DFT results

With PBEsol + Boltzmann transport, we obtain for CsCl-type NiAl(110) with an ordered adlayer of one O atom per primitive surface cell (primitive surface cell) (remark: the same calculation in r2SCAN missed its lab check on pure metals; the layer's order was imposed; the layer has no moiré or disorder to scatter from) a diffuseness 1 - p of electron scattering (share of drift momentum lost, 0 if specular) of 0.810, an added resistivity times thickness per surface of a thick film (averaged over current directions) of 11.15 μΩ cm nm, an added resistivity times thickness per surface of a thick film (current along [001]) of 6.00 μΩ cm nm and an added resistivity times thickness per surface of a thick film (current along [1-10]) of 16.27 μΩ cm nm. With r²SCAN + Boltzmann transport, we obtain for the Al-terminated θ-CuAl2(110) surface with one Cl adatom per supercell (cut with its top layer 1.35 Å above the next (Al) layer, termination variant 1, 163 Å² surface cell) (remark: this method missed its lab check on pure metals) a diffuseness 1 - p of electron scattering (share of drift momentum lost, 0 if specular) of 0.482, an added resistivity times thickness per surface of a thick film (averaged over current directions) of 6.32 μΩ cm nm, an added resistivity times thickness per surface of a thick film (current along [001]) of 5.38 μΩ cm nm, an added resistivity times thickness per surface of a thick film (current along [1-10]) of 7.26 μΩ cm nm, a diffuse-scattering cross-section per defect of 15.7 Å² and a rise in resistivity times thickness over the clean surface's, scaled to one defect per nm² of 2.05 μΩ cm nm. With PBEsol + Boltzmann transport, we obtain for CsCl-type ScAl(110) under a thin melt-quenched TiN layer (layer of 44 atoms per nm², mean of 2 samples, 128 Å² surface cell) (remark: the same calculation in r2SCAN missed its lab check on pure metals; a learned potential made the layer; the bare face reconstructs in this cell; so thin a layer can crystallize, which makes the result depend on the cell) a diffuseness 1 - p of electron scattering (share of drift momentum lost, 0 if specular) of 0.515, an added resistivity times thickness per surface of a thick film (averaged over current directions) of 19.54 μΩ cm nm, an added resistivity times thickness per surface of a thick film (current along [001]) of 19.05 μΩ cm nm and an added resistivity times thickness per surface of a thick film (current along [1-10]) of 20.01 μΩ cm nm. Calculations on hcp Ru(0001) with one adsorbed H atom per cell (101 Å² surface cell) with LAK + Boltzmann transport (remark: the same calculation in r2SCAN missed its lab check) yield a diffuseness 1 - p of electron scattering (share of drift momentum lost, 0 if specular) of 0.117, an added resistivity times thickness per surface of a thick film of 0.84 μΩ cm nm, a diffuse-scattering cross-section per defect of 8.2 Å² and a rise in resistivity times thickness over the clean surface's, scaled to one defect per nm² of 0.59 μΩ cm nm.